[r2SCAN] Y3Zn2Al9 [Immm]: stiffness coefficient c44 = 50.6 GPa, stiffness coefficient c55 = 61.3 GPa, stiffness coefficient c66 = 64.9 GPa
[r²SCAN+rVV10] Zr(HPO3)2 [P-3]: stiffness coefficient c15 = 3.6 GPa
[r2SCAN] La2In3Si2 [C2/m]: stiffness coefficient c11 = 123 GPa, stiffness coefficient c12 = 41.5 GPa, stiffness coefficient c13 = 30.5 GPa, stiffness coefficient c22 = 110 GPa, stiffness coefficient c23 = 43.2 GPa, stiffness coefficient c33 = 105 GPa
[r2SCAN] Sr3Cu2Ga7 [R-3m]: stiffness coefficient c11 = 107 GPa, stiffness coefficient c12 = 32.1 GPa, stiffness coefficient c13 = 36.4 GPa, stiffness coefficient c33 = 114 GPa, stiffness coefficient c44 = 44.0 GPa, stiffness coefficient c14 = -5.2 GPa